gaseous Co(MeCp), name: (methylcyclopentadienyl)cobalt by binary-encounter-Bethe (BEB) theory on Hartree-Fock orbitals with an ωB97M-V threshold (remark: not checked against measurements; Hartree-Fock's electronic state may differ from DFT's) → electron-impact ionization rate coefficient (Maxwellian electrons, kT = 2 eV) 1.2e-15 m³/s, electron-impact ionization rate coefficient (Maxwellian electrons, kT = 3 eV) 6e-15 m³/s, electron-impact ionization rate coefficient (Maxwellian electrons, kT = 5 eV) 2.8e-14 m³/s, electron-impact ionization rate coefficient (Maxwellian electrons, kT = 10 eV) 1.2e-13 m³/s
Al1 Sc1 (space group Pm-3m, No. 221), aluminum vacancy by LAK + defect scattering theory (remark: not checked against measurements) → residual resistivity in the dilute limit 10.6 μΩ cm per at.%
[Zn(NH3)3(OH)]⁺ cation in water, tetrahedral, singlet by B3LYP-D4/C-PCM with no outer waters → O-H bond length of the most positive H 0.967 Å, zero-point energy 330.4 kJ/mol, coordination number of Zn 4
C2H4/RuAl(100) (Al-terminated) by RPBE//rev-vdW-DF2 (remark: the same calculation in rev-vdW-DF2 missed its lab check) → adsorption energy (negative if bound) -0.50 eV, formation energy (against CH4(g) and H2(g)) 1.93 eV